Computed values

Q: What does PET-MAD-S 1.6+D3(BJ) (machine-learned potential) give for Cu2ZnSiSe2Te2 in #42?
A: The incompressibility is 63 GPa.